First-principles data

Task: estimate the DFT (r2SCAN) result for NaLaCu2P2 in P-3m1.
Answer: resistivity times mean free path along worst axis 112 ×10⁻¹⁶ Ω m²

Task: estimate the DFT (r2SCAN) result for V$_{7}$Ga$_{3}$ in C2/m.
Answer: elastic constant (C11) 230 GPa, elastic constant (C12) 119 GPa, elastic constant (C13) 83.9 GPa, elastic constant (C22) 259 GPa, elastic constant (C23) 51.7 GPa and elastic constant (C33) 271 GPa

Task: estimate the DFT (r2SCAN) result for WPt$_{5}$ in Cmmm.
Answer: permittivity at 633 nm (ε1) 0.12 and permittivity at 633 nm (ε2) 48

Task: estimate the DFT (r2SCAN) result for Ag$_{3}$Au$_{12}$Zn in P4/mmm.
Answer: volume 17.2 Å³/atom

Task: estimate the r2SCAN+U+rVV10 result for Tl$_{2}$AgVCl$_{6}$ in C2/m.
Answer: volume 26.4 Å³/atom

Q: What does DFT (r2SCAN) give for Ni$_{3}$Pd$_{2}$Pt$_{3}$ in Pmmm?
A: The magnetisation is 0.47 T and the spin polarisation at Fermi level is -64 %.

Q: What does DFT (r2SCAN) give for MgVIr2 in P4/mmm?
A: The mean spins with what they induce (V) is 0.68 μB.

Task: estimate the DFT (r2SCAN) result for La$_{2}$ScGaO$_{6}$ in P2$_{1}$/c.
Answer: mean Bader charge (La) 2.14 e, mean Bader charge (Sc) 2.06 e, mean Bader charge (Ga) 1.99 e and mean Bader charge (O) -1.39 e

Q: What does DFT (r2SCAN) give for Fe$_{15}$Si in Pm$\bar{3}$m (remark: metallic, and in good metals electrons carry most of the heat)?
A: The bulk over shear modulus is 2.66, the longitudinal sound speed is 5.87 km/s, the transverse sound speed is 2.93 km/s, the mean sound speed is 3.29 km/s, the Debye temperature is 432 K and the minimum lattice thermal conductivity is 1.3 W/(m K).

Q: What does DFT (r2SCAN) give for Ca$_{2}$Pd$_{2}$AgAu$_{5}$ in P4/mbm?
A: The resistivity times mean free path along worst axis is 22.9 ×10⁻¹⁶ Ω m².

Q: What does r2SCAN+rVV10 give for P2 S6 U1 in P4_2/m, no. 84?
A: The effective density of valence states at 300 K is 1.2e+20 per cm³, the distance to the next valence band of its spin is 0.08 eV and the distance to the valence top of the other spin is 0.92 eV.

Task: estimate the DFT (r2SCAN) result for La$_{2}$HfPd$_{9}$ in P4/mmm.
Answer: mean Bader basin volume (La) 18.0 Å³, mean Bader basin volume (Hf) 12.7 Å³ and mean Bader basin volume (Pd) 18.0 Å³